Q: What does PET-OMat-S (machine-learned potential) give for tetragonal Rh2NiPtPb8 (P422, tetragonal)?
A: The v_t (polycrystal) is 1.268 km/s and the Debye temperature from elastic constants is 149.2 K.

Task: estimate the PET-OMat-S (machine-learned potential) result for tetragonal Mg4Ir10CoNiB4 (P4/m, tetragonal).
Answer: v_t (polycrystal) 2.571 km/s and Debye temperature from elastic constants 365.2 K